AgAu3S2 [R-3m] by r²SCAN+rVV10 → mean electron effective mass 0.41 electron masses
Ba<sub>2</sub>Cu<sub>2</sub>AmNbO<sub>8</sub> [P4/mmm] by r²SCAN+U → electrons per atom (filled shells, Am 5f) 6.2, band centre from the valence band top (filled shells, Am 5f) -0.72 eV, electrons per atom (filled shells, Nb 4d) 2.5, band centre from the valence band top (filled shells, Nb 4d) -5.45 eV, electrons per atom (filled shells, O 2p) 5.0, band centre from the valence band top (filled shells, O 2p) -3.73 eV
Ca2Pd5Au2In [P4/mbm] by DFT (r2SCAN) → resistivity times mean free path along worst axis 35.5 ×10⁻¹⁶ Ω m²
Ba<sub>3</sub>Ag<sub>3</sub>Al<sub>8</sub> [Immm] by DFT (r2SCAN) → elastic constant (C44) 23.9 GPa, elastic constant (C55) 36.0 GPa, elastic constant (C66) 35.4 GPa
MgMnBr6 [P-31m] by r²SCAN+U+rVV10 → volume 28.7 Å³ per atom
Ta<sub>4</sub>IrC<sub>2</sub> [Cmcm] by DFT (r2SCAN) → interband ε2 (3 eV) 14, interband ε2 (5 eV) 13
PbV<sub>2</sub>(P<sub>2</sub>O<sub>7</sub>)<sub>2</sub> [P-1] by r²SCAN+U → shear modulus 42.6 GPa, Young's modulus 108 GPa, Poisson ratio 0.27, density 4.17 g/cm³, hydrostatic bulk modulus 70.4 GPa, universal anisotropy index 1.9
Sn<sub>4</sub>BiSb<sub>2</sub> [R-3m], 121Sb Mössbauer effect by r²SCAN+rVV10 → isomer shift against InSb (Sb) -1.02 mm/s, quadrupole coupling (Sb) -0.10 mm/s
CsBiZnF<sub>6</sub> [P-31c] by r²SCAN shifted to the HSE06 gap → refractive index at 589 nm (across c) 1.55, refractive index at 589 nm (along c) 1.52
K<sub>2</sub>C<sub>2</sub>O<sub>4</sub>·H<sub>2</sub>O [C2/c] by DFT (r2SCAN) → nearest neighbours (H–O) 0.98 Å, nearest neighbours (C–O) 1.25 Å, nearest neighbours (K–O) 2.73 Å
Sr<sub>2</sub>Pd<sub>3</sub>Bi<sub>3</sub> [Immm] by r²SCAN+rVV10 → unscreened plasma energy of free electrons 3.39 eV, least unscreened plasma energy over polarisations 2.92 eV, lowest plasmon 11.92 eV, sunlight absorbed by an opaque piece 51 %, daylight through a 10 nm film 38 %, width of hyperbolic range 0.00 eV
Y<sub>8</sub>IrGa<sub>2</sub> [C2/m] by DFT (r2SCAN) → electrons per atom (filled shells, Y 4d) 2.0, band centre from the Fermi level (filled shells, Y 4d) -1.45 eV, electrons per atom (filled shells, Ir 5d) 8.1, band centre from the Fermi level (filled shells, Ir 5d) -2.84 eV, electrons per atom (filled shells, Ga 4s) 1.2, band centre from the Fermi level (filled shells, Ga 4s) -6.27 eV
LiSrCoF6 [P21/c] by r²SCAN+U → field gradient Vzz (Li) -0.056 ×10²¹ V/m², field gradient's asymmetry (Li) 0.28, quadrupole coupling size (Li) 0.055 MHz, highest NQR line (Li) 0.028 MHz, field gradient Vzz (Sr) 2.19 ×10²¹ V/m², field gradient's asymmetry (Sr) 0.83
Hf<sub>2</sub>CuGa [Amm2] by DFT (r2SCAN) → electrons per atom (filled shells, Ga 4p) 2.6, band centre from the Fermi level (filled shells, Ga 4p) -2.70 eV
Ca<sub>3</sub>UZr<sub>2</sub>N<sub>6</sub> [C2/m] by DFT (r2SCAN) → resistivity times mean free path along worst axis 37.8 ×10⁻¹⁶ Ω m², spin polarisation of current -5 %
Ba<sub>3</sub>InTe<sub>2</sub>O<sub>9</sub> [P-3m1] by DFT (r2SCAN) → formation energy -2.07 eV per atom